DFT results

compound; space group; case; method; result
ordered In0.5Ga0.5Se; -; free-standing 2D crystal, +1% uniaxial strain along the shortest lattice vector; GGA-PBEsol; "average nearest-neighbour interatomic distance 2.553 angstrom; thickness between the outermost atoms 5.080 angstrom; minimum distance from Ga to its nearest neighbors 2.498 angstrom; longest Ga–neighbour distance in the first coordination sphere 2.607 angstrom; in-plane strain perpendicular to the loading direction -0.256 %"
Co4CdCaO8; #216; -; GGA-PBE; heat of formation -1.3 eV atom⁻¹
Ni2SrAs2; #139; biaxial ε∥ = +3%, (001) plane; GGA-PBE; lowest ω_opt(Γ) (< 0 if imaginary) -45.99 cm^-1
ordered In0.5Ga0.5Te; #164; -; PBE+D3(BJ); lowest ω_opt(Γ) (< 0 if imaginary) 18.80 cm^-1
PdIrGeSi; #6; biaxial ε∥ = +2.4%, (100) plane; MACE-MPA-0 (machine-learned potential); "strain energy per atom 14.21 meV/atom; mean in-plane stress (negative in compression) 5.896 GPa"
P5Br2; #166; -; PBE+D3(BJ); heat of formation 0.1 eV atom⁻¹
MoP; P-6m2; -3% uniaxial strain along [11-20], other dimensions held; GGA-PBE; lowest ω_opt(Γ) (< 0 if imaginary) 409.3 cm^-1
Ga3InB2P6; #156; -; PET-OMAD-S (machine-learned potential); "elastic tensor component C44 41.96 GPa; νH 0.273; Vickers hardness HV from an empirical formula 7.401 GPa; speed of sound (longitudinal, polycrystalline) 6.161 km s⁻¹; aggregate shear-wave velocity VS 3.444 km s⁻¹; Debye temperature (elastic) 437.2 K"